DFT results

compound	symmetry	system	theory	remark	result
cleavage of CO<sub>2</sub>* into CO* and O* on Ru(10-15) with 8.9 CO per nm² preadsorbed	-	surface cell area 1.35 nm²	RPBE//rev-vdW-DF2	the layer rearranges into a higher form than its reference, and a lower one may exist; the search may have missed a lower arrangement of the layer; the reactant is unbound in this method, so this means little	activation barrier from the adsorbed reactant 0.70 eV
o-hafnia	Pca2<sub>1</sub>	hafnium-site zirconium adjacent to an oxygen vacancy, charge -1, spin 1/2, on the O site with 4 Hf at a mean 2.18 Å, about C1 symmetry, nucleus: O with 2 Hf at 2.01 to 2.08 Å and 1 Zr at 2.21 Å, 2.21 Å from the atom with the most spin	r2SCAN on HSE06 geometries	the electron may be partly the host's own; in a test radical the isotropic part was over 25% off the all-electron value	isotropic ¹⁷O hyperfine coupling a -12.4 MHz; axial ¹⁷O hyperfine coupling b (A∥ = a + 2b) -3.94 MHz
clean Si(100)-p(2×2) asymmetric-dimer surface after addition of 13.5 F/nm²	-	one impact of a neutral 15 eV Ar atom, incident along the normal, aimed at a point 0.1 Å from the highest atom, which is F, on a line that passes 0.10 Å from F 1.0 Å above the top and 1.01 Å from Si 0.2 Å below the top, slab at 0 K	RPBE molecular dynamics	not checked against measurements; one trajectory, not a mean	greatest depth of the Ar (below the host's highest atom, negative above it) -0.92 Å; greatest recoil energy of any of the slab's atoms 9.51 eV
(100) surface of TiN, initially bare, where 2.8 N per nm² are each replaced by 3 F	-	recoil ejection of TiF4 from the surface, TiF<sub>4</sub> incl. shared ligands, outward surface-normal kick, 1 Ti-N, 4 F-Ti surface bonds, Ti 0.20 Å below the top atom, 0.71 nm² cell, 0 K	r2SCAN+rVV10 on r2SCAN geometries	not checked against measurements	frozen-atom removal energy (to take neutral TiF4 far away with every atom frozen) 8.61 eV
zinc-blende ZnS	F-43m	interstitial H next to interstitial H, charge 0	r²SCAN	such values missed their lab check, which had only other elements	initial-state Zn 2p binding-energy shift from the perfect crystal (mean over 4 atoms 2.4 Å from the defect's centre) -0.02 eV; initial-state S 2p binding-energy shift from the perfect crystal (mean over 6 atoms 2.7 Å from the defect's centre) -0.06 eV; initial-state Zn 2p binding-energy shift from the perfect crystal (mean over 6 atoms 4.5 Å from the defect's centre) -0.01 eV
rutile titanium dioxide	-	titanium-site silver, charge -2, spin 1/2, about C2h symmetry, nucleus: Ti with 6 O at 1.87 to 2.05 Å, 3.49 Å from the atom with the most spin, mean of 2 alike	HSE	hardly checked against measurements for such a metal	isotropic ⁴⁷Ti hyperfine coupling a -0.13 MHz; axial ⁴⁷Ti hyperfine coupling b (A∥ = a + 2b) -0.39 MHz
amorphous InGaZnO_x (In/Ga/Zn molar ratio 1/3/2)	-	Ga atom (with a share of the trapped electrons; neighbours O at 1.83, 1.86 and 1.94 Å; nearest metal Ga at 2.39 Å; 1.69 Å from the defect) at an O vacancy (charge 0; the missing O was bonded to 2 Ga and 1 Zn; nearest metals Ga at 1.7 Å, Ga at 1.7 Å, Zn at 2.8 Å, Ga at 3.2 Å and Ga at 3.3 Å)	LAK on r2SCAN geometries	such values missed their lab check; a learned potential made the glass; the sign means little, as η is near 1	quadrupole coupling C_Q of ⁷¹Ga 18.4 MHz; field-gradient asymmetry η 0.98
OCH<sub>3</sub>-functionalized α-cristobalite SiO<sub>2</sub>(101) (4.9 groups/nm²)	-	C atom (in CH3; bonded to 3 H, and to C of the surface) of reacted AlMe3 (split into C2H6Al (on O) and C2H6 (with CH3 from the slab, with no bond to the surface)), adsorption density 0.61 nm⁻²	PBEsol ΔSCF on r2SCAN+rVV10 geometries	its lab check passed, but had no case like this; other products may be lower	core-level C 1s binding energy (from the vacuum level of the adsorbate-free surface, calibrated to one measured line) 289.13 eV
AlN (aluminum nitride)	P6<sub>3</sub>mc	C on N's site at the threading screw (c-type) dislocation, [0001] Burgers vector, [0001] line, energetically preferred core among those found, defect–defect distance along the line 10.0 Å	r²SCAN	-	distance from C to its nearest atom (at the core, charge -1) 2.11 Å; Löwdin charge of C (at the core, charge -1) -0.97 e; distance of its best site from the core's centre (charge -1) 1.9 Å; excess Voronoi volume of its best site in the clean core (charge -1) 24.5 %
interstitial O in amorphous In-Ga-Zn-O with an In:Ga:Zn atomic ratio of 1:1:4	-	site hosting a peroxo group at defect charge 0, one O having Zn and In neighbors at 2.00 and 2.20 Å respectively, its partner two Zn at 1.97 and 1.99 Å	r²SCAN	a learned potential made the glass; not checked against measurements, and a related check on crystals missed; the RPA puts such levels lower in energy; one site in one model; includes a lasting rearrangement of the glass	transition level below conduction band (0/-2) 0.80 eV
vacancy-compensated layered hexagonal AlN (buckling fixed at zero, 6.25 cation% Ca, 2.08% of N sites vacant)	-	fully relaxed, single Al<sub>45</sub>Ca<sub>3</sub>N<sub>47</sub> SQS	r²SCAN	not checked against measurements	energy relative to the wurtzite phase 190.6 meV per formula unit
Bi diffusion in bulk Cu	-	-	RPBE	the same calculation in r2SCAN missed its lab check	migration barrier of the pair of substitutional Bi and a vacancy on Cu sites 0.78 eV
ordered Hf<sub>0.5</sub>Zr<sub>0.5</sub>O<sub>2</sub>	Pc	hafnium-site rhodium, polar orthorhombic phase, Hf and Zr in alternate (001) planes, charge 0, spin 1/2, about C1 symmetry, nucleus: O with 1 Rh at 2.07 Å, 2 Zr at 2.13 to 2.25 Å and 1 Hf at 2.35 Å, 2.07 Å from the atom with the most spin	DD-PBE0 on HSE06 geometries	-	isotropic ¹⁷O hyperfine coupling a -25.4 MHz; axial ¹⁷O hyperfine coupling b (A∥ = a + 2b) -16.2 MHz; quadrupole coupling eQVzz/h of ¹⁷O -4.56 MHz; net spin on the atom (in its Voronoi cell) 0.095 electrons
In–O bond cleavage in In(OH)<sub>2</sub>(H<sub>2</sub>O)-OIn(OH)<sub>2</sub>(H<sub>2</sub>O) (a cluster model of In<sub>2</sub>O<sub>3</sub>) by Cl⁻ in aqueous solution	-	explicit solvation by 3 further H2O, 1 mol dm⁻³ etchant, mechanism in which the metal first coordinates the new ligand	r2SCAN-D4/SMD//B3LYP-D4	this method missed its lab check; a structure keeps a stray imaginary mode; includes the metal's uptake of water; the metal may hold too few waters; forms with a further bridge, which can be much lower, were left out	Gibbs energy of the product complex relative to the separated reactants (25 °C) -46.1 kJ/mol
a-InGaZnO<sub>4</sub>	-	O atom (bonded to 1 In, 1 Ga and 1 Zn; 2.69 Å from the defect) at an O vacancy holding one H (charge -1; as H on metal; the missing O was bonded to 2 In and 1 Zn; nearest metals In at 1.8 Å, In at 1.9 Å, Zn at 2.2 Å, Ga at 2.8 Å and Ga at 3.0 Å)	r²SCAN	not checked against measurements; a learned potential made the glass; the structure isn't a minimum in HSE06; it may ionize in a larger cell; metals trap two of the electrons, and in HSE06 such forms are almost never as stable as charge +1; without the cell's charged background, about 0.2 eV higher per unit of positive charge; with the core hole its sign may differ	initial-state O 1s binding-energy shift (relative to its element's mean in the defect-free film) 0.23 eV; initial-state O 1s binding-energy shift (relative to the same atom without the defect) 0.18 eV
pristine rutile SnO<sub>2</sub>(110)	-	reaction Sn* + Hdmae(g) → Sn(dmae)* + H* (on O) (dmae = 2-dimethylaminoethoxide) at a top Sn atom (originally bonded to 5 O), 1.29 nm² surface cell	r2SCAN+rVV10	not checked against measurements; a state may be metastable; sensitive to the slab's thickness	reaction energy of the ligand's uptake -3.40 eV